Computed values

Q: What does r²SCAN+D3(BJ) give for a neutral Pd vacancy defect in AlPdV6 (space group Pm-3) (supercell size: 32 atoms)?
A: The DOS near E_F (about ±0.4 eV) is 1.254 states/eV per atom.